Simulation summary

KInMo₂O₈ in P3̄m1 by HSE06 → theoretical minimum vertical band gap 5.822 eV